Calculated properties

compound	space group	method	result
HoRhIn	P-62m	r2SCAN meta-GGA	Ho 5d partial density of states at the Fermi level per eV per Ho atom 0.60; Rh 4d partial density of states at the Fermi level per eV per Rh atom 0.42; In 5s partial density of states at the Fermi level per eV per In atom 0.038; In 5p partial density of states at the Fermi level per eV per In atom 0.53
Ca6CuGa5	Cmmm	r2SCAN meta-GGA	Ca 3d partial density of states at the Fermi level per eV per Ca atom 0.40; Cu 3d partial density of states at the Fermi level per eV per Cu atom 0.089; Ga 4s partial density of states at the Fermi level per eV per Ga atom 0.046; Ga 4p partial density of states at the Fermi level per eV per Ga atom 0.67